{"compound": "rhombohedral Mg2TiGeO6", "space_group": "R3, No. 146", "system": "Ga replacing Ge (Ga_{Ge}), sublattice concentration 1/4", "method": "r2SCAN+rVV10", "remark": "doubtful: it includes the strain energy of another functional's geometry", "substitution energy E_sub [eV]": 1.97}
{"compound": "cubic TaV4Mo", "space_group": "F-43m, No. 216", "system": "neutral B interstitial defect (B_{i}), 24 atoms/cell", "method": "PBE", "DOS near EF (about ±0.4 eV) [states/eV per atom]": 0.728}
{"compound": "trigonal GeMg2Se3", "space_group": "P-3m1, No. 164", "method": "PET-OMAD-S (machine-learned potential)", "average volume per atom [Å³/atom]": 20.9}
{"compound": "rhombohedral GaAlAsSb", "space_group": "R3m, No. 160", "method": "LDA", "frequency of the lowest Γ-point optical mode (negative values denote imaginary frequencies) [cm⁻¹]": 53.45}